When a Mo atom occupying an Al lattice site (MoAl) in rhombohedral lanthanum aluminate (R$\bar{3}$c) is calculated with HSE06, the zero-phonon line (ZPL) for electron capture at q = +2 is 2.81 eV, the relaxation energy for electron capture in charge state +2 is 1.00 eV, the avg. phonon energy (e⁻ capture at q = +2) is 90 meV, the lower bound on the Huang–Rhys factor S for electron capture in charge state +2 is 11.1, the classical barrier for nonradiative electron capture in the +2 charge state is 0.81 eV and the PL peak position for radiative electron capture by the +2 charge state is 1.80 eV.